Computed values

HISS predicts that a (001)-oriented slab of CsBH4 (thickness t ≈ 14 Å (ordered-cell indices), F substitution at the outermost H sites) has an ionization potential of 8.0 eV. rVV10+SOC gives a 2D sheet of orthorhombic CuGeO3 (number of layers: 1) (remark: not the ground state; doubtful: the run may have ended in a false, metastable or unconverged electronic or spin state) a work function of 6.5 eV. r2SCAN+SOC gives the (010) face of IrRhAl4 (space group #12) (film thickness 5.4 Å) (remark: doubtful: it includes the strain energy of another functional's geometry) a surface energy of 2.4 J/m². DFT-PBEsol predicts that a 2D sheet of MnNiS4 has a work function of 5.8 eV. DFT-r2SCAN predicts that the point defect Ru_{Cd} in CdSiP2 chalcopyrite (1 in every 8 substituted) has a substitution energy of 1.4 eV. HSEsol predicts that a (10-10)-oriented slab of Sr2CaAg6 (thickness ≈ 7 Å, indexed as {11-20} in the underlying hexagonal cell, Cd substituted for the outermost Ag) has a work function of 3.5 eV. HISS gives a 2D sheet of ordered Sn0.75Ge0.25S0.25Se1.75 (space group #8) (number of layers: 1) (remark: doubtful) an ionization potential of 6.7 eV. SevenNet-0 (machine-learned potential) gives the (11-20) face of LaTlSSe (space group #160) (film thickness 8.6 Å) a surface energy of 0.5 J/m². rev-vdW-DF2 predicts that MnPt4Co5 (space group #83) has a density of states within about 0.4 eV of the Fermi level of 1.434 states/eV per atom, a spin polarisation near the Fermi level of -30.68 % and a largest spin moment on one atom of 2.987 μB. DFT-PBEsol predicts that the neutral point defect Vac_{Ge} in Sr5Ge2Si (space group #140) (32 atoms per supercell) has a density of states within about 0.4 eV of the Fermi level of 0.440 states/eV per atom. DFT-HSE06 gives the (11-20) face of ordered Hf1.5Zr0.5BiAs (space group #156) (film thickness 5.9 Å) (remark: doubtful: it includes the strain energy of another functional's geometry) a surface energy of 1.4 J/m². DFT-r2SCAN gives La2Pt3AgSn4 (space group #115) a density of states within about 0.4 eV of the Fermi level of 0.426 states/eV per atom. SevenNet-l3i5 (machine-learned potential) gives the point defect Br_{Te} in Th3P4-type La3Te4 (1 in every 16 substituted) a substitution energy of -0.1 eV. DD-r2SCANH predicts that Li3TaSSe3 (space group #160) has a calculated widest gap near the Fermi level of 5.044 eV and a calculated gap between filled and empty levels of 5.044 eV. DFT-PBEsol predicts that a (110)-oriented slab of NbPt2 (≈10 Å thick, Nb → Ti substitution at the outermost Nb sites) has a work function of 4.8 eV. DFT-PBEsol predicts that a neutral N vacancy (site 1 of 6) in Sc3In2GaN6 (space group Amm2) (24-atom cell, from the pure elements) has a defect formation energy of 2.4 eV. HISS gives the (100) surface of TiCoNi2Si2 (space group P21/m) (11.4 Å film) (remark: doubtful: it includes the strain energy of another functional's geometry) a surface energy of 2.1 J/m². mBEEF predicts that PbGe2Br6 (space group #12) (remark: doubtful) has a hole mass (harmonic mean over directions) of 1.207 m_e. DFT-HSE06 predicts that the (100) surface of Mg2InBi (space group Pmmn) (8.0 Å film) has a calculated band gap of 0.0 eV. DFT-HSE06 predicts that ordered FrNa0.75Li0.25Te (space group #121) has a density of 5.038 g/cm³, a mean distance to the nearest neighbour of 3.360 Å, a lattice constant a of 7.512 Å, a lattice constant c of 17.27 Å, a mean distance from Na to its 4 nearest neighbours of 3.149 Å and a mean distance from Li to its 4 nearest neighbours of 3.031 Å. DFT-HSE06 predicts that the (001) face of Ti4Pd4Zn (space group #139) (film thickness 5.7 Å) (remark: doubtful: it includes the strain energy of another functional's geometry) has a surface energy of 1.9 J/m². PET-MAD-S 1.6 (machine-learned potential) gives Hg8Zn4Se6TeS5 (space group #8) a transverse speed of sound in a polycrystal of 1.561 km/s and an elastic Debye temperature of 175.8 K. DFT (LDA) gives Mg3V2O8 (space group #64) (remark: doubtful: it includes the strain energy of another functional's geometry) an energy of formation of -2.9 eV per atom. r2SCAN+D3(BJ)-ATM predicts that the neutral point defect Vac_{O} (next to 3 Sc and 1 Zn) in ordered Mg0.5Zn0.5Sc2O4 (space group #160) (28 atoms per supercell) has a calculated widest gap near the Fermi level of 2.061 eV and a calculated gap between filled and empty levels of 2.061 eV.